Simulation summary

formula  space group  system  functional  remark  result
amorphous ternary oxide containing indium and gallium in a mole ratio of 3 to 1  -  metal atom (of those within 4 Å) whose 1s level changes most at interstitial H (charge +1)  HSE06 on r2SCAN geometries  such values missed their lab check, which had only other elements; a learned potential made the glass; some sites include a lasting rearrangement of the glass  unsigned ¹¹⁵In QCC (C_Q), avg. of 12 In sites 183 MHz; magnitude of the ¹¹⁵In NQCC C_Q, lowest of 12 In-occupied sites 60 MHz; ¹¹⁵In nuclear quadrupole coupling constant C_Q (absolute value, maximum over 12 indium sites) 348 MHz; standard deviation (1σ) of the magnitude of the ¹¹⁵In quadrupolar coupling constant C_Q over 12 In sites 83 MHz; average magnitude of C_Q = e²qQ/h for ¹¹⁵In over the 4 sites with In–O coordination number 5 115 MHz; average magnitude of C_Q = e²qQ/h for ¹¹⁵In over the 7 sites with In–O coordination number 6 232 MHz
low-density non-crystalline InGaZnO4 (mass density 5.53 g/cm³)  -  O atom (bonded to 1 In and 2 Ga; 2.72 Å from the defect) at interstitial H (charge -1; as H on metal; nearest metals Ga at 1.6 Å, Zn at 1.7 Å, Ga at 3.1 Å, Ga at 3.1 Å and Ga at 3.1 Å)  DFT-r2SCAN  such values missed their lab check; a learned potential made the glass; usually not the lowest form at this charge  ¹⁷O QCC (C_Q) 5.72 MHz; quadrupolar asymmetry 0.26
gas-phase dissociative electron attachment e⁻ + GaMe2(NCO) → GaMe2 + NCO⁻  -  -  r2SCAN-D4//ωB97X-D3(BJ)  not checked against measurements  thermochemical threshold E_th(0 K) 1.20 eV
tetragonal niobium trialuminide  No. 139  fluorine hopping between interstitial positions  r2SCAN+rVV10 on rescaled r2SCAN geometries  not checked against measurements; a lower path may have been missed; the barrier differs much at the rougher settings that chose the path  migration barrier for 3D diffusion without ZPE correction 1.20 eV; activation energy for three-dimensional migration including r2SCAN zero-point energy 1.19 eV
the gas-phase dissociation LaBr2 → LaBr + Br  -  -  B2GP-PLYP-D3(BJ)//ωB97X-D3(BJ)  not checked against measurements; a ground state's spin is unsure  bond dissociation energy (BDE) at 0 K 4.66 eV
gas-phase reaction NbCl5 + CH3OH → Nb(CH3O)Cl4 + HCl  -  -  PBE0-D3(BJ)//ωB97X-D3(BJ)  the same calculation in ωB97M-V missed its lab check on transition metals' reaction enthalpies  ΔH_rxn at 298 K -34.5 kJ/mol
CoCp2 adsorbed on α-cristobalite SiO2(101) with 4.9 Si-CH3 per nm²  -  non-dissociative adsorption, θ = 0.61 nm⁻²  r2SCAN+rVV10  not checked against measurements  adsorbate binding energy E_b (more negative = stronger binding) -0.53 eV
gas-phase reaction MoMe6 + NH3 → MoMe5(NH2) + CH4  -  -  ωB97M(2)//PBE0-D3(BJ)  not checked against measurements; the barrier from the reactants' complex may be much higher  enthalpy of activation, ΔH‡, at T = 298 K for a single step, with separated reactants as the zero of enthalpy 73.5 kJ/mol
single tantalum atom substituted into the tungsten lattice 3.1 Å beneath the (100) face  -  -  rev-vdW-DF2  this method missed its lab check on pure metals  formation energy of substitutional Ta on the W site (referenced to the elemental solids) -0.43 eV; energy change on moving the impurity to this site from an equivalent site 4.6 Å below the surface -0.17 eV
thermal atomic layer deposition of rhodium on Rh(111) from rhodium acetylacetonate (Rh(acac)3) and H2O2  -  doses: 10 Pa for 2 s then 100 Pa for 10 s, with 5 s purges, acac: acetylacetonate  a mean-field microkinetic model on optB88-vdW//rev-vdW-DF2 (worse than guessing on published processes)  this model missed its lab check; the model has no sink for the precursor's carbon, so any that stays limits growth; no sign that the precursor is stable  upper bound of the ALD temperature window, 50–400 °C scan 400 °C
aqueous cleavage of the Si-H bond of Si(OH)-H on an edge of a ten-atom cage cut from silicon and capped with H, as on a (100) face (a cluster model of silicon) by HF  -  microsolvated by 3 extra waters, 1 mol/L etchant, associative route  ωB97M-V/SMD//B3LYP-D4  this method missed its lab check  Δ‡G at 25 °C (greatest increase from the reactants or any preceding local minimum) 65.5 kJ/mol; log10(k_Eyring/s⁻¹) per bond at 25 °C with 1 mol/L etchant 1.3; log_10 of the second-order transition-state theory rate constant per bond in M⁻¹ s⁻¹ (25 °C, dilute limit) 1.3
N2 adsorbed on the Ru(0001) surface with 1.9 preadsorbed EtCp ligands per nm²  -  in-plane cell area 1.59 nm²  rev-vdW-DF2  -  sum of net atomic Bader charges over the adsorbate -0.36 e; Δφ on adsorption 0.10 eV; highest-frequency harmonic mode of the adsorbate 2040 cm⁻¹
dissociative attachment of a free electron to IrBr(CO)2 (gas phase, products Ir(CO)2⁻ and Br)  -  -  B2GP-PLYP-D3(BJ)//ωB97X-D3(BJ)  not checked against measurements  thermochemical threshold E_th(0 K) 1.12 eV
monoclinic hafnium dioxide  No. 14  substitutional nickel impurity at the hafnium site, charge 0, spin 1, about C1 symmetry, nucleus: Ni with 6 O at 1.86 to 2.18 Å, part of the defect and with the most spin  DFT-HSE06  transition-metal guests' couplings missed their lab check; the ground state is unsure; much of the isotropic part may be the PAW potential's error; the orbital term is left out, and may be large  isotropic ⁶¹Ni hyperfine interaction 22.2 MHz
orthorhombic titanium disilicide  No. 70  C54 crystal, b axis shortest and c longest, stretched parallel to [001], all but the axial stress relaxed  DFT-r2SCAN  past the first instability in r2SCAN  minimum Ti–Si distance at maximum stress among atoms that are neighbors in the unstrained crystal 2.64 Å; largest separation of initially neighbouring titanium and silicon atoms at the highest stress reached 2.95 Å; shortest Si–Si bond length at peak stress among bonds present in the unstrained crystal 2.55 Å; largest separation of initially neighboring silicon atoms at the highest stress reached 2.90 Å
orthorhombic Au3In  No. 59  with lattice parameters ordered a < b  TASK  not checked against measurements  (ρ₀λ)_a, constant mean free path 8.39 ×10⁻¹⁶ Ω m²; ρλ along the b axis at constant λ 9.24 ×10⁻¹⁶ Ω m²; resistivity–mean free path product for transport along c, constant-λ approximation 10.6 ×10⁻¹⁶ Ω m²; (ρ₀λ)_avg, average over transport directions, constant mean free path 9.34 ×10⁻¹⁶ Ω m²
amorphous InGaZnO_x (In/Ga/Zn molar ratio 3/1/1)  -  O atom (bonded to 2 In, 1 Ga and 1 Zn; 2.89 Å from the defect) at interstitial H (charge -1; as H on metal; nearest metals In at 1.9 Å, In at 1.9 Å, Ga at 2.7 Å, Zn at 3.0 Å and Zn at 3.0 Å)  DFT-r2SCAN  such values missed their lab check; a learned potential made the glass; usually not the lowest form at this charge; includes a lasting rearrangement of the glass  ¹⁷O QCC (C_Q) 2.66 MHz; quadrupolar asymmetry 0.75
the first transition state in the aqueous cleavage of the Sn-O bond of Sn(OH)3-OSi(OH)3 (a cluster model of a silicate of Sn) by HCl  -  3 further explicit waters, etchant at 1 mol/L, its parts already together, a path on which the metal first binds the new group; at this point: Sn-Cl forms  ωB97M-V/SMD//B3LYP-D4  -  Sn(central)–O(leaving) Wiberg index 0.63; IAO partial charge of the central Sn 1.98 e; net atomic charge of the leaving O from IAO population analysis -1.02 e; Sn-Cl Wiberg bond order (forming bond) 0.11
the reaction CH3CH(CH3)NCHCHNH* → CH3CH(CH3)NCHCHN* + H* on Ni/Si-terminated NiSi(111)  -  -  harmonic transition-state theory on RPBE//rev-vdW-DF2  the surface itself rearranges  lg(k_fwd/s⁻¹) at 200 °C 4.0; lg(k_fwd/s⁻¹) at 300 °C 5.8; lg(k_fwd/s⁻¹) at 400 °C 7.1
gas-phase dissociation AsCl2(NHMe) → AsCl(NHMe) + Cl  -  -  CCSD(T)//ωB97X-D3(BJ)  not checked against measurements  bond dissociation energy (BDE) at 0 K 3.32 eV
DMAC on Ge(111) with every top-layer Ge atom capped by one Cl  -  non-dissociative adsorption, θ = 0.80 nm⁻²  RPBE-D3//r2SCAN+rVV10  not checked against measurements; counts from the monomer, though the vapour can be largely dimers  adsorbate binding energy E_b (more negative = stronger binding) -0.33 eV
amorphous InGaZnO_x (In/Ga/Zn molar ratio 4/2/3)  -  O atom (bonded to 3 In; to 4 In without the defect; 2.15 Å from the defect) at interstitial H (charge -1; as a hydroxyl; nearest metals Zn at 2.4 Å, In at 2.6 Å, In at 2.6 Å, In at 3.0 Å and In at 3.0 Å)  HSE06 on r2SCAN geometries  such values missed their lab check; a learned potential made the glass; it may ionize in a larger cell; metals trap two of the electrons, and in HSE06 such forms are almost never as stable as charge +1; includes a lasting rearrangement of the glass  ¹⁷O QCC (C_Q) 4.70 MHz
amorphous InGaZnO_x (In/Ga/Zn molar ratio 5/1/3)  -  O atom (bonded to 1 In, 1 Ga and 1 Zn; 3.92 Å from the defect) at interstitial H (charge +1; as a hydroxyl; nearest metals Ga at 2.4 Å, Zn at 2.5 Å, Zn at 2.6 Å, Zn at 3.1 Å and Ga at 3.2 Å)  DFT-r2SCAN  not checked against measurements; a learned potential made the glass; includes a lasting rearrangement of the glass; without the cell's charged background, about 0.2 eV higher per unit of positive charge; with the core hole its sign may differ  initial-state O 1s core-level binding energy shift relative to the O average in the defect-free film -0.12 eV; O 1s BE shift (initial state only, same atom, defective minus pristine) 0.01 eV
gas-phase dissociation Ta(NMe2)3⁻ → Ta(NMe2)2 + NMe2⁻  -  -  ωB97M-V//ωB97X-D3(BJ)  not checked against measurements; the ion is at best metastable  energy of dissociation at 0 K 3.06 eV
β-silicon nitride  No. 176  phosphorus–oxygen complex (P_Si–O_N), charge -1, spin 1/2, on the N site with 3 Si at a mean 1.73 Å, about C1 symmetry, nucleus: O with 2 Si at 1.63 Å, part of the defect, 3.57 Å from the atom with the most spin  r2SCAN on HSE06 geometries  this charge is never the stable one  ¹⁷O C_Q -5.54 MHz; integrated spin magnetization in the atom's Voronoi volume 0.001 electrons
SiHF-Si + OH⁻ reaction in water (Si–Si cleavage, (100)-like edge of the H-capped Si10 cage)  -  microsolvated by 3 extra waters, 1 mol/L etchant, associative route  ωB97M-V/C-PCM//B3LYP-D4  this method missed its lab check  Gibbs free energy of the reactant complex relative to the separated reactants at 25 °C 38.6 kJ/mol; Gibbs free energy of the first intermediate (adduct) relative to the separated reactants at 25 °C -29.8 kJ/mol; second-intermediate free energy referenced to the free reactants (bond broken, entering group bonded to the centre, 25 °C) -31.5 kJ/mol; ΔG(separated reactants → H-transfer TS3) at 25 °C -18.4 kJ/mol; relative free energy of the product complex (PC) at 25 °C, with the sum of the isolated reactants set to zero -98.0 kJ/mol
amorphous InGaZnO_x (In/Ga/Zn molar ratio 1/2/1)  -  O atom (bonded to 1 In, 2 Ga and 1 Zn at 1.85 to 2.42 Å), melt-quench model no. 4, without defects  DFT-r2SCAN  such values missed their lab check; a learned potential made the glass  ¹⁷O QCC (C_Q) -3.46 MHz; quadrupolar asymmetry 0.34
nickel disilicide(110) surface  -  fluorite structure, unreconstructed, stoichiometric, vicinal to (111), terraces terminated by a complete Si-Ni-Si trilayer, most stable edge termination in PBEsol at mid-range chemical potentials, lowest-coordinated atom 6-fold Ni  r2SCAN+rVV10 on rescaled PBEsol geometries  not checked against measurements  E_surf 1.43 J/m2
Al2O3  R-3c  corundum-type structure, in compression along [2-1-10], other stresses relaxed  RPBE  not checked against measurements  theoretical compressive strength at the first true-stress peak 35.0 GPa; nominal compressive strain at the stress maximum 11 %
wurtzite cadmium(II) sulfide  No. 186  aluminum at an interstitial site  HSE06 + a hydrogenic model with r2SCAN's band mass  a lower state may be missing; the guest may have taken a host atom's site; this method missed its lab check  (0/+) CTL above the VBM 2.20 eV; (0/+) CTL below the CBM 0.03 eV
amorphous InGaZnO_x (In/Ga/Zn molar ratio 3/1/2)  -  O atom (neighbours Ga at 1.81 Å (which has 4 O), Zn at 1.90 Å (5 O), In at 2.23 Å (6 O); 3.4 Å from the defect) at an O vacancy (charge 0; the missing O was bonded to 2 In and 1 Ga; nearest metals In at 1.7 Å, In at 2.3 Å, Ga at 2.4 Å, Ga at 3.1 Å and Zn at 3.5 Å), 1 eV smearing, energy calibration from the experimental ZnO peak position  r2SCAN with a full core hole  not checked against measurements; a learned potential made the glass; it may ionize in a larger cell  O K-edge absorption cross section at the 1st of 3 peaks 0.86 Mb; O K-edge XAS peak cross-section (peak 2 of 3) 0.86 Mb; absolute height of the 3rd of 3 oxygen K-edge absorption peaks 0.46 Mb
B-doped wurtzite GaN with B on 8.33% of cation sites  -  film orientation (0001), +3% biaxial strain, single quasi-random Ga44B4N48 supercell, mono-domain  DFT (LDA)  not checked against measurements  C11 327 GPa; C12 94 GPa; C13 92 GPa; C33 367 GPa; C44 106 GPa